Ba3Ti3O8 (space group Cmmm) by r2SCAN -> volume per atom 14 Å³/atom
YSc3O6 (space group P21/m) by HSE06 -> volume per atom 11 Å³/atom
Sr23YZr4O32 (space group Cmmm) by r2SCAN -> volume per atom 17 Å³/atom
Zn6VO4(PO4)3 (space group P1), In atom occupying a vanadium lattice site by the study of a defect (r2SCAN, against HSE06's band edges) -> mid-gap defect formation energy in the most favourable chemical-potential limit 3.73 eV
HoCo2Ga3 (space group Cmcm) by r2SCAN (remark: 4f moments left out) -> largest site-resolved magnetic moment 0.83 Bohr magnetons, magnetisation μ_0M 0.00 T, magnitude of the spin polarisation P at the Fermi energy 0.00 %, ferromagnetic stabilization energy relative to the lowest competing magnetic order -12 meV per magnetic atom
Ga32Al15O69(BO3) (space group P3) by r2SCAN -> density 5.68 g/cc, formation energy with respect to competing phases 34 meV atom⁻¹, atomisation energy per atom 5.41 eV atom⁻¹
GdCo3Ga2 (space group P6/mmm), (11-21) surface by r2SCAN -> surface formation energy 1.7 J/m^2
ZnBeSe2 (space group I-42d) by HSE06 -> theoretical energy gap 3.6 eV
AlS (space group P63/mmc), (0001) surface by HSE06, as a correction to r2SCAN+rVV10 -> HSE06 depth of the valence band maximum below the vacuum level 6.20 eV, EA (HSE06) 4.20 eV
HfTa2N4 (023) surface (space group Cmcm) by BEEF-vdW, on RPBE's structures -> E_ads(O) from BEEF-vdW -2.83 eV
pyrochlore La2Hf2O7 (space group Fd-3m), interstitial Li atom by r2SCAN, against HSE06's band edges -> donor level below the CBM 1.06 eV, defect acceptor level above the valence band edge 4.92 eV, deepest defect level measured from the nearest band edge 1.06 eV
Fe2Al13 (space group P-1), (212) surface by r2SCAN -> H adsorption energy (r2SCAN) -0.20 eV, *CH3 adsorption energy ΔE from r2SCAN 0.16 eV, r²SCAN adsorption energy difference ΔE_H − ΔE_CH3 -0.37 eV
Ni2TiO4 (space group P4322) by r2SCAN -> largest site-resolved magnetic moment 1.58 Bohr magnetons, magnetisation μ_0M 0.00 T, ferromagnetic stabilization energy relative to the lowest competing magnetic order -20 meV per magnetic atom
HfZr2O (space group C2/c) by LDA -> bulk modulus 156 GPa
Ho3AlC3 (101) surface (space group Pmma) by r2SCAN+rVV10 (remark: perhaps lowered by a distortion) -> surface formation energy 1.5 J/m^2
Tb3InS (201) surface (space group Pnma) by r2SCAN (remark: on the In side of (201), next to Tb) -> energy barrier for NH3 dissociation from the molecularly adsorbed state (r²SCAN) 0.63 eV, r²SCAN transition state energy for dissociative chemisorption of NH3 -0.554 eV, r2SCAN energy of NH3 fragments coadsorbed on neighboring sites -2.48 eV